Computed values

a-HfO₂ with an OH site density of 6.7 sites/nm², reaction HfCl4 → HfCl3* + Cl* at a full inhibitor layer of CF3C2H4SH (bound by CF3C2H4SH + OH* → C3H4SF3* + H2O; 3.3 per nm²), 1.19 nm² cell by r2SCAN+rVV10 (remark: not checked against measurements; one patch of a glass that a learned potential made) → reaction energy (from the separated reactants to the adsorbed products) -0.67 eV